crystal; case; functional; remark; net Bader charge on the La atom [e]; total ligand charge by Bader partitioning [e]; outward shift of the La atom [angstrom]; smallest bond length linking the lanthanum atom to the surface [angstrom]; no. of La-surface bonds left
LaF3(0001); "top La atom (originally bonded to 9 F) carrying 3 acnac (the surface has 3 F fewer; acnac = 4-iminopent-2-en-2-olate), 1.33 nm² cell"; r2SCAN+rVV10; "a state may be metastable; crowded by its periodic images"; 2.37; -2.16; 0.16; 2.40; 6
LaCl3 (10-10); top La atom (originally bonded to 8 Cl) carrying 3 HCOO (the surface has 3 Cl fewer), 1.96 nm² surface cell; r2SCAN+rVV10; -; 2.23; -2.25; 0.02; 2.92; 5